Calculated properties

| Crystal | System | Theory | Remark | Result |
|---|---|---|---|---|
| a-In2O3 | In atom (bonded to 6 O at 2.07 to 2.33 Å), sample 4, generated by quenching, no defect introduced | LAK on r²SCAN geometries | such values missed their lab check, which had only other elements; a learned potential made the glass | ¹¹⁵In quadrupolar coupling constant C_Q -203 MHz |
| amorphous In-Ga-Zn oxide (In:Ga:Zn = 3:1:2) | In atom (bonded to 5 O; 3.75 Å from the defect) at interstitial H (charge -1; as a hydroxyl; nearest metals Zn at 2.4 Å, Zn at 2.4 Å, Zn at 2.6 Å, In at 2.6 Å and In at 2.7 Å) | DFT (r2SCAN) | such values missed their lab check, which had only other elements; a learned potential made the glass; it may ionize in a larger cell; metals trap two of the electrons, and in HSE06 such forms are almost never as stable as charge +1 | ¹¹⁵In quadrupolar coupling constant C_Q -314 MHz; EFG tensor asymmetry 0.52 |
| amorphous indium gallium zinc oxide with an atomic ratio of In:Ga:Zn = 1:3:2 | In atom (bonded to 4 O; to 5 O without the defect; 3.12 Å from the defect) at an O vacancy holding two H (charge +2; as one H on metal and a hydroxyl; the missing O was bonded to 2 Ga and 1 Zn; nearest metals Ga at 1.9 Å, Ga at 2.0 Å, Zn at 2.9 Å, Ga at 3.3 Å and Ga at 3.3 Å) | DFT (r2SCAN) | such values missed their lab check, which had only other elements; a learned potential made the glass | ¹¹⁵In quadrupolar coupling constant C_Q 238 MHz; EFG tensor asymmetry 0.56 |
| amorphous indium gallium zinc oxide with an atomic ratio of In:Ga:Zn = 2:1:1 | In atom (bonded to 5 O; to 4 O without the defect; 3.80 Å from the defect) at an O vacancy holding two H (charge +2; as one H on metal and a hydroxyl; the missing O was bonded to 3 In; nearest metals In at 1.9 Å, In at 2.1 Å, In at 2.3 Å, In at 3.1 Å and Ga at 3.3 Å) | HSE06 on r²SCAN geometries | such values missed their lab check, which had only other elements; a learned potential made the glass | ¹¹⁵In quadrupolar coupling constant C_Q 137 MHz |
| amorphous indium gallium zinc oxide with an atomic ratio of In:Ga:Zn = 5:1:6 | In atom (bonded to 5 O; 3.77 Å from the defect) at interstitial H (charge -1; as H on metal; nearest metals In at 2.1 Å, In at 2.2 Å, In at 2.2 Å, In at 2.9 Å and Zn at 2.9 Å) | HSE06 on r²SCAN geometries | such values missed their lab check, which had only other elements; a learned potential made the glass; usually not the lowest form at this charge | ¹¹⁵In quadrupolar coupling constant C_Q 202 MHz |
| low-density amorphous structure of InGaZnO4 at 4.75 grams per cubic centimetre | In atom (bonded to 6 O; to 5 O without the defect; 3.97 Å from the defect) at an O vacancy (charge +2; the missing O was bonded to 3 In; nearest metals In at 2.4 Å, In at 2.6 Å, In at 2.9 Å, Zn at 3.1 Å and In at 4.0 Å) | DFT (r2SCAN) | such values missed their lab check, which had only other elements; a learned potential made the glass | ¹¹⁵In quadrupolar coupling constant C_Q -185 MHz; EFG tensor asymmetry 0.62 |
| indium zinc oxide (amorphous, 2 In per 1 Zn) | In atom (bonded to 5 O; 3.90 Å from the defect) at interstitial H (charge +1; as a hydroxyl; nearest metals Zn at 2.3 Å, In at 2.6 Å, In at 2.7 Å, In at 2.8 Å and In at 2.8 Å) | LAK on r²SCAN geometries | such values missed their lab check, which had only other elements; a learned potential made the glass | ¹¹⁵In quadrupolar coupling constant C_Q -259 MHz |
| amorphous indium gallium zinc oxide with an atomic ratio of In:Ga:Zn = 10:1:1 | In atom (bonded to 5 O at 2.02 to 2.23 Å), sample 1, generated by quenching, no defect introduced | DFT (r2SCAN) | such values missed their lab check, which had only other elements; a learned potential made the glass | ¹¹⁵In quadrupolar coupling constant C_Q 190 MHz; EFG tensor asymmetry 0.80 |
| indium gallium oxide (amorphous, 2 In per 1 Ga) | In atom (bonded to 5 O at 2.07 to 2.43 Å), sample 1, generated by quenching, no defect introduced | LAK on r²SCAN geometries | such values missed their lab check, which had only other elements; a learned potential made the glass | ¹¹⁵In quadrupolar coupling constant C_Q -208 MHz |
| amorphous indium gallium zinc oxide with an atomic ratio of In:Ga:Zn = 2:2:1 | In atom (bonded to 5 O at 2.02 to 2.20 Å), sample 6, generated by quenching, no defect introduced | HSE06 on r²SCAN geometries | such values missed their lab check, which had only other elements; a learned potential made the glass | ¹¹⁵In quadrupolar coupling constant C_Q 136 MHz |
| indium zinc oxide (amorphous, 5 In per 1 Zn) | In atom (bonded to 5 O; 3.47 Å from the defect) at an O vacancy holding one H (charge +1; as H on metal; the missing O was bonded to 3 In; nearest metals In at 2.1 Å, In at 2.3 Å, In at 2.5 Å, In at 3.1 Å and In at 3.2 Å) | HSE06 on r²SCAN geometries | such values missed their lab check, which had only other elements; a learned potential made the glass | ¹¹⁵In quadrupolar coupling constant C_Q 131 MHz |
| indium gallium oxide (amorphous, 1 In per 5 Ga) | In atom (bonded to 5 O; 3.95 Å from the defect) at an O vacancy holding one H (charge -1; as H on metal; the missing O was bonded to 3 Ga; nearest metals Ga at 2.1 Å, Ga at 2.2 Å, Ga at 2.3 Å, Ga at 3.1 Å and Ga at 3.7 Å) | LAK on r²SCAN geometries | such values missed their lab check, which had only other elements; a learned potential made the glass; metals trap two of the electrons, and in HSE06 such forms are almost never as stable as charge +1; includes a lasting rearrangement of the glass | ¹¹⁵In quadrupolar coupling constant C_Q -192 MHz |
| amorphous indium gallium zinc oxide with an atomic ratio of In:Ga:Zn = 4:2:3 | In atom (neighbours O at 2.15, 2.16, 2.16, 2.28 and 2.35 Å; H at 1.93 Å; nearest metal Ga at 3.14 Å; 1.93 Å from the defect) at an O vacancy holding two H (charge +2; as one H on metal and a hydroxyl; the missing O was bonded to 4 In; nearest metals In at 2.1 Å, In at 2.3 Å, In at 2.6 Å, In at 2.6 Å and In at 3.3 Å) | DFT (r2SCAN) | such values missed their lab check, which had only other elements; a learned potential made the glass | ¹¹⁵In quadrupolar coupling constant C_Q 195 MHz; EFG tensor asymmetry 0.87 |
| amorphous indium gallium zinc oxide with an atomic ratio of In:Ga:Zn = 5:1:3 | In atom (bonded to 5 O; to 6 O without the defect; 2.83 Å from the defect) at interstitial H (charge -1; as a hydroxyl; nearest metals Zn at 2.7 Å, In at 2.8 Å, In at 2.8 Å, In at 2.8 Å and Zn at 2.9 Å) | DFT (r2SCAN) | such values missed their lab check, which had only other elements; a learned potential made the glass; it may ionize in a larger cell; metals trap two of the electrons, and in HSE06 such forms are almost never as stable as charge +1; includes a lasting rearrangement of the glass | ¹¹⁵In quadrupolar coupling constant C_Q 188 MHz; EFG tensor asymmetry 0.60 |
| amorphous In-Zn oxide (In:Zn = 1:1) | In atom (bonded to 5 O; 3.89 Å from the defect) at an O vacancy holding one H (charge +1; as H on metal; the missing O was bonded to 1 In and 3 Zn; nearest metals Zn at 1.9 Å, Zn at 2.0 Å, Zn at 2.2 Å, In at 2.4 Å and Zn at 3.0 Å) | HSE06 on r²SCAN geometries | such values missed their lab check, which had only other elements; a learned potential made the glass | ¹¹⁵In quadrupolar coupling constant C_Q 178 MHz |
| amorphous In-Ga oxide (In:Ga = 3:1) | In atom (bonded to 5 O; 3.88 Å from the defect) at an O vacancy holding one H (charge +1; as H on metal; the missing O was bonded to 3 In; nearest metals In at 2.0 Å, In at 2.1 Å, In at 2.2 Å, In at 3.7 Å and In at 3.7 Å) | HSE06 on r²SCAN geometries | such values missed their lab check, which had only other elements; a learned potential made the glass | ¹¹⁵In quadrupolar coupling constant C_Q -448 MHz |
| amorphous indium gallium zinc oxide with an atomic ratio of In:Ga:Zn = 1:2:1 | In atom (bonded to 6 O; 3.48 Å from the defect) at interstitial H (charge -1; as H on metal; nearest metals In at 1.8 Å, Ga at 2.2 Å, Ga at 2.7 Å, Zn at 3.1 Å and In at 3.1 Å) | DFT (r2SCAN) | such values missed their lab check, which had only other elements; a learned potential made the glass; usually not the lowest form at this charge | ¹¹⁵In quadrupolar coupling constant C_Q 99 MHz; EFG tensor asymmetry 0.10 |
| amorphous In-Zn oxide (In:Zn = 1:2) | In atom (bonded to 6 O; 3.82 Å from the defect) at interstitial H (charge -1; as a hydroxyl; nearest metals Zn at 2.4 Å, Zn at 2.5 Å, In at 2.6 Å, In at 2.6 Å and In at 2.8 Å) | DFT (r2SCAN) | such values missed their lab check, which had only other elements; a learned potential made the glass; it may ionize in a larger cell; metals trap two of the electrons, and in HSE06 such forms are almost never as stable as charge +1; includes a lasting rearrangement of the glass | ¹¹⁵In quadrupolar coupling constant C_Q 297 MHz; EFG tensor asymmetry 0.87 |
| amorphous In-Ga oxide (In:Ga = 1:1) | In atom (bonded to 5 O at 2.07 to 2.23 Å) (the lower in coupling of 2 such), defect-free, quenched sample 3 | DFT (r2SCAN) | such values missed their lab check, which had only other elements; a learned potential made the glass | ¹¹⁵In quadrupolar coupling constant C_Q -252 MHz; EFG tensor asymmetry 0.33 |
| amorphous indium gallium zinc oxide with an atomic ratio of In:Ga:Zn = 3:1:1 | In atom (bonded to 6 O at 2.08 to 2.54 Å), sample 3, generated by quenching, no defect introduced | LAK on r²SCAN geometries | such values missed their lab check, which had only other elements; a learned potential made the glass | ¹¹⁵In quadrupolar coupling constant C_Q -204 MHz |
| amorphous indium gallium zinc oxide with an atomic ratio of In:Ga:Zn = 2:1:3 | In atom (bonded to 5 O; to 6 O without the defect; 2.19 Å from the defect) at an O vacancy (charge +2; the missing O was bonded to 2 In and 1 Zn; nearest metals Zn at 2.1 Å, In at 2.2 Å, In at 2.3 Å, In at 3.3 Å and Zn at 3.5 Å) | DFT (r2SCAN) | such values missed their lab check, which had only other elements; a learned potential made the glass; the sign means little, as η is near 1 | ¹¹⁵In quadrupolar coupling constant C_Q -194 MHz; EFG tensor asymmetry 0.93 |
| amorphous indium gallium zinc oxide with an atomic ratio of In:Ga:Zn = 1:1:4 | In atom (bonded to 6 O; 3.64 Å from the defect) at an O vacancy (charge 0; the missing O was bonded to 1 Ga and 2 Zn; nearest metals Zn at 1.5 Å, Ga at 1.6 Å, Zn at 1.8 Å, Zn at 3.4 Å and In at 3.6 Å) | HSE06 on r²SCAN geometries | such values missed their lab check, which had only other elements; a learned potential made the glass | ¹¹⁵In quadrupolar coupling constant C_Q -177 MHz |
| amorphous In-Ga-Zn oxide (In:Ga:Zn = 3:2:1) | In atom (bonded to 5 O at 2.09 to 2.23 Å), defect-free, quenched sample 1 | DFT (r2SCAN) | such values missed their lab check, which had only other elements; a learned potential made the glass | ¹¹⁵In quadrupolar coupling constant C_Q 285 MHz; EFG tensor asymmetry 0.19 |
| amorphous In-Ga oxide (In:Ga = 1:2) | In atom (bonded to 6 O; 2.55 Å from the defect) at interstitial H (charge +1; as a hydroxyl; nearest metals Ga at 2.3 Å, In at 2.5 Å, Ga at 2.7 Å, Ga at 2.8 Å and In at 3.1 Å) | HSE06 on r²SCAN geometries | such values missed their lab check, which had only other elements; a learned potential made the glass | ¹¹⁵In quadrupolar coupling constant C_Q 170 MHz |